Simulation summary

La4AuBr5 (lanthanum gold bromide) (space group C2/m)
functional: r²SCAN+rVV10
mean atomic volume: 33.4 A^3/atom

Ca3Pd4Si4 (space group Immm), (013) surface
functional: DFT (r2SCAN)
electron work function: 3.35 eV

Ca4RuO6 (space group R-3c)
functional: hybrid DFT (HSE06)
calculated VBM–CBM gap: 1.92 eV

Hf3C2O (space group C2/m)
functional: DFT (PBEsol)
mean atomic volume: 12.1 A^3/atom

Sr2InRuO6 (strontium indium ruthenium oxide) (space group P21/c), (11-3) facet
functional: DFT (r2SCAN)
remark: perhaps lowered by a distortion
γ_surf: 1.28 J m-2

SnGe3 (tin germanide) (space group P-4m2)
functional: DFT (r2SCAN)
particle elongation (Gibbs–Wulff construction): 1
equilibrium morphology flatness: 1.08
dominant facet family's share of the equilibrium crystal shape (ECS) area: 26 %
area-averaged γ of the equilibrium crystal shape (ECS): 0.90 J m-2
E_f of a 5 nm nanoparticle: 0.227 eV/atom
sphericity of the equilibrium crystal shape: 0.97

Nd-Mg-Ni compound NdMg5Ni (space group Cmcm), (100) facet, no spin
functional: DFT (r2SCAN)
γ_surf: 0.96 J m-2

Cu1 H48 Mn8 Na7 Sr8 (space group Imm2)
functional: DFT (r2SCAN)
remark: the magnetic order is undecided
maximum on-site magnetic moment: 1.54 Bohr magnetons
net magnetization: 0.11 T
E(lowest non-FM order) − E(FM): -1 meV per magnetic atom